| Formula | System | Functional | Remark | Result |
|---|---|---|---|---|
| amorphous multicomponent oxide with In, Ga and Zn cations in a mole ratio of 5:1:6 | Zn atom (bonded to 4 O; 3.70 Å from the defect) at an O vacancy holding one H (charge +1; as H on metal; the missing O was bonded to 4 In; nearest metals In at 1.9 Å, In at 2.3 Å, In at 2.3 Å, In at 2.4 Å and In at 3.8 Å) | LAK on r²SCAN geometries | such values missed their lab check; a learned potential made the glass | quadrupole coupling C_Q of ⁶⁷Zn 17.0 MHz |
| amorphous In-Zn-O with In:Zn = 1:5 | Zn atom (with a share of the trapped electrons; neighbours O at 1.91, 1.97 and 2.32 Å; nearest metal Zn at 2.48 Å; 4.25 Å from the defect) at interstitial H (charge -1; as a hydroxyl; nearest metals Zn at 2.4 Å, Zn at 2.5 Å, In at 2.6 Å, Zn at 2.7 Å and In at 2.9 Å) | DFT (r2SCAN) | such values missed their lab check; a learned potential made the glass; it may ionize in a larger cell; metals trap two of the electrons, and in HSE06 such forms are almost never as stable as charge +1 | quadrupole coupling C_Q of ⁶⁷Zn 32.3 MHz; field-gradient asymmetry η 0.37 |
| low-density non-crystalline InGaZnO$_4$ (mass density 5.53 g/cm³) | Zn atom (bonded to 5 O at 1.96 to 2.50 Å), quenched sample no. 8, free of defects | HSE06 on r²SCAN geometries | such values missed their lab check; a learned potential made the glass | quadrupole coupling C_Q of ⁶⁷Zn -15.5 MHz |
| amorphous Ga-Zn oxide (Ga:Zn = 1:5) | Zn atom (bonded to 4 O; 3.44 Å from the defect) at an O vacancy (charge 0; the missing O was bonded to 4 Zn; nearest metals Zn at 1.5 Å, Zn at 1.7 Å, Zn at 2.0 Å, Zn at 2.1 Å and Zn at 2.8 Å) | HSE06 on r²SCAN geometries | such values missed their lab check; a learned potential made the glass | quadrupole coupling C_Q of ⁶⁷Zn 19.1 MHz |
| amorphous Ga-Zn oxide (Ga:Zn = 1:2) | Zn atom (bonded to 4 O; 1.61 Å from the defect) at an O vacancy (charge +2; the missing O was bonded to 2 Ga and 2 Zn; nearest metals Zn at 1.6 Å, Zn at 2.1 Å, Ga at 2.4 Å, Ga at 2.9 Å and Zn at 3.1 Å) | LAK on r²SCAN geometries | such values missed their lab check; a learned potential made the glass; includes a lasting rearrangement of the glass | quadrupole coupling C_Q of ⁶⁷Zn -14.6 MHz |
| amorphous multicomponent oxide with In, Ga and Zn cations in a mole ratio of 2:1:2 | Zn atom (bonded to 4 O; 3.50 Å from the defect) at an O vacancy holding one H (charge +1; as H on metal; the missing O was bonded to 2 In and 2 Zn; nearest metals Zn at 1.8 Å, Zn at 1.9 Å, In at 2.2 Å, In at 2.6 Å and Ga at 3.4 Å) | HSE06 on r²SCAN geometries | such values missed their lab check; a learned potential made the glass | quadrupole coupling C_Q of ⁶⁷Zn 17.4 MHz |
| amorphous multicomponent oxide with In, Ga and Zn cations in a mole ratio of 2:1:1 | Zn atom (bonded to 4 O; 3.90 Å from the defect) at an O vacancy (charge 0; the missing O was bonded to 2 In and 2 Zn; nearest metals Zn at 1.6 Å, Zn at 1.9 Å, In at 2.1 Å, In at 2.5 Å and Ga at 3.4 Å) | LAK on r²SCAN geometries | such values missed their lab check; a learned potential made the glass | quadrupole coupling C_Q of ⁶⁷Zn 14.4 MHz |
| amorphous multicomponent oxide with In, Ga and Zn cations in a mole ratio of 2:1:3 | Zn atom (bonded to 4 O; 3.49 Å from the defect) at interstitial H (charge +1; as a hydroxyl; nearest metals In at 2.3 Å, Zn at 2.5 Å, In at 2.6 Å, Zn at 3.0 Å and In at 3.1 Å) | HSE06 on r²SCAN geometries | such values missed their lab check; a learned potential made the glass | quadrupole coupling C_Q of ⁶⁷Zn 34.8 MHz |
| amorphous multicomponent oxide with In, Ga and Zn cations in a mole ratio of 1:1:2 | Zn atom (neighbours O at 1.91, 1.97, 1.99 and 2.04 Å; nearest metal Zn at 3.06 Å; 2.42 Å from the defect) at interstitial H (charge +1; as a hydroxyl; nearest metals Ga at 2.3 Å, Zn at 2.4 Å, Ga at 2.7 Å, Zn at 2.9 Å and Ga at 3.6 Å) | DFT (r2SCAN) | such values missed their lab check; a learned potential made the glass | quadrupole coupling C_Q of ⁶⁷Zn -14.7 MHz; field-gradient asymmetry η 0.74 |
| amorphous multicomponent oxide with In, Ga and Zn cations in a mole ratio of 1:1:4 | Zn atom (with a share of the trapped electrons; neighbours O at 2.04, 2.11, 2.29 and 2.44 Å; nearest metal Ga at 2.44 Å; 5.19 Å from the defect) at an O vacancy holding one H (charge -1; as H on metal; the missing O was bonded to 2 Ga and 1 Zn; nearest metals Ga at 1.8 Å, Zn at 1.9 Å, Ga at 2.7 Å, Ga at 3.1 Å and Ga at 3.4 Å) | DFT (r2SCAN) | such values missed their lab check; a learned potential made the glass; it may ionize in a larger cell; metals trap two of the electrons, and in HSE06 such forms are almost never as stable as charge +1; the sign means little, as η is near 1 | quadrupole coupling C_Q of ⁶⁷Zn -16.4 MHz; field-gradient asymmetry η 0.92 |
| amorphous multicomponent oxide with In, Ga and Zn cations in a mole ratio of 1:2:1 | Zn atom (bonded to 4 O; 3.05 Å from the defect) at an O vacancy holding one H (charge -1; as H on metal; the missing O was bonded to 3 Ga; nearest metals In at 1.6 Å, Zn at 1.7 Å, In at 2.6 Å, Ga at 2.7 Å and Zn at 3.9 Å) | HSE06 on r²SCAN geometries | such values missed their lab check; a learned potential made the glass; metals trap two of the electrons, and in HSE06 such forms are almost never as stable as charge +1 | quadrupole coupling C_Q of ⁶⁷Zn 28.8 MHz |
| amorphous In-Ga-Zn oxide (In:Ga:Zn = 5:1:3) | Zn atom (bonded to 4 O; to 5 O without the defect; 2.54 Å from the defect) at an O vacancy holding two H (charge 0; as two H on metals; the missing O was bonded to 3 In and 1 Zn; nearest metals In at 2.0 Å, In at 2.5 Å, Zn at 2.5 Å, In at 2.7 Å and In at 2.8 Å) | HSE06 on r²SCAN geometries | such values missed their lab check; a learned potential made the glass; includes a lasting rearrangement of the glass | quadrupole coupling C_Q of ⁶⁷Zn 42.2 MHz |
| amorphous multicomponent oxide with In, Ga and Zn cations in a mole ratio of 2:2:1 | Zn atom (bonded to 4 O; 3.15 Å from the defect) at interstitial H (charge -1; as H on metal; nearest metals In at 1.9 Å, In at 2.0 Å, Zn at 2.5 Å, Ga at 2.7 Å and Zn at 3.1 Å) | HSE06 on r²SCAN geometries | such values missed their lab check; a learned potential made the glass; usually not the lowest form at this charge; includes a lasting rearrangement of the glass | quadrupole coupling C_Q of ⁶⁷Zn 20.9 MHz |
| amorphous multicomponent oxide with In, Ga and Zn cations in a mole ratio of 1:3:6 | Zn atom (bonded to 4 O; 3.49 Å from the defect) at an O vacancy holding two H (charge +2; as one H on metal and a hydroxyl; the missing O was bonded to 1 In, 1 Ga and 2 Zn; nearest metals Ga at 1.9 Å, Zn at 2.0 Å, Zn at 2.2 Å, In at 3.1 Å and Ga at 3.5 Å) | DFT (r2SCAN) | such values missed their lab check; a learned potential made the glass | quadrupole coupling C_Q of ⁶⁷Zn 18.1 MHz; field-gradient asymmetry η 0.33 |
| amorphous In-Zn oxide (In:Zn = 1:2) | Zn atom (bonded to 4 O; 3.39 Å from the defect) at an O vacancy holding one H (charge -1; as H on metal; the missing O was bonded to 2 In and 2 Zn; nearest metals Zn at 1.9 Å, Zn at 2.0 Å, In at 2.2 Å, In at 2.4 Å and Zn at 3.3 Å) | HSE06 on r²SCAN geometries | such values missed their lab check; a learned potential made the glass; it may ionize in a larger cell; metals trap two of the electrons, and in HSE06 such forms are almost never as stable as charge +1 | quadrupole coupling C_Q of ⁶⁷Zn 30.8 MHz |
| amorphous In-Ga-Zn oxide (In:Ga:Zn = 4:2:3) | Zn atom (bonded to 3 O and 1 H; to 4 O without the defect; 1.82 Å from the defect) at an O vacancy holding one H (charge +1; as H on metal; the missing O was bonded to 2 In and 2 Zn; nearest metals Zn at 1.8 Å, Zn at 1.9 Å, In at 2.0 Å, In at 2.6 Å and In at 3.7 Å) | DFT (r2SCAN) | such values missed their lab check; a learned potential made the glass | quadrupole coupling C_Q of ⁶⁷Zn 21.5 MHz; field-gradient asymmetry η 0.77 |
| amorphous multicomponent oxide with In, Ga and Zn cations in a mole ratio of 4:1:1 | Zn atom (bonded to 5 O at 2.01 to 2.18 Å), quenched sample no. 2, free of defects | HSE06 on r²SCAN geometries | such values missed their lab check; a learned potential made the glass | quadrupole coupling C_Q of ⁶⁷Zn 26.7 MHz |
| amorphous Ga-Zn-O with Ga:Zn = 1:1 | Zn atom (bonded to 4 O; 3.67 Å from the defect) at an O vacancy holding one H (charge -1; as H on metal; the missing O was bonded to 1 Ga and 3 Zn; nearest metals Ga at 1.5 Å, Zn at 1.7 Å, Zn at 1.8 Å, Zn at 2.0 Å and Ga at 3.3 Å) | HSE06 on r²SCAN geometries | such values missed their lab check; a learned potential made the glass; metals trap two of the electrons, and in HSE06 such forms are almost never as stable as charge +1; the sign means little, as η is near 1 | quadrupole coupling C_Q of ⁶⁷Zn -21.3 MHz |
| amorphous Ga-Zn oxide (Ga:Zn = 5:1) | Zn atom (bonded to 4 O; 3.69 Å from the defect) at interstitial H (charge -1; as H on metal; nearest metals Ga at 1.6 Å, Ga at 2.5 Å, Ga at 2.8 Å, Ga at 3.0 Å and Ga at 3.3 Å) | DFT (r2SCAN) | such values missed their lab check; a learned potential made the glass; usually not the lowest form at this charge | quadrupole coupling C_Q of ⁶⁷Zn 26.9 MHz; field-gradient asymmetry η 0.58 |